First-principles data

compound, case, method, remark, result
amorphous SiO2 with 4.1 OH per nm², "reaction [C2F3O2]* + Ru(tmm)(CO)3 → [C2F3O2]Ru(tmm)(CO)2* + CO (Ru(tmm)(CO)3 = tricarbonyl(trimethylenemethane)ruthenium) at a full inhibitor layer of CF3COOH (bound by CF3COOH + OH* → C2O2F3* + H2O; 3.4 per nm²), less one molecule per cell,, 1.45 nm² cell", r2SCAN+rVV10, an unconfirmed saddle; one patch of a glass that a learned potential made; the slab has a lower form, TS bond length of the reacting Ru–O pair 2.78 Å; TS bond length of the reacting Ru–C pair 3.16 Å
bare Cu(111), "reaction RuO4 → RuO3* + O* at a full inhibitor layer of trichloro(propyl)silane (bound by Si(nPr)Cl3 → SiC3H7Cl2* + Cl*; 2.0 per nm²), less one molecule per cell,, 1.48 nm² cell", r2SCAN+rVV10, "the inhibitors move aside, over an unknown barrier", TS bond length of the reacting Ru–O pair 2.59 Å; TS bond length of the reacting Ru–Cu pair 2.61 Å; TS bond length of the reacting O–Cu pair 1.87 Å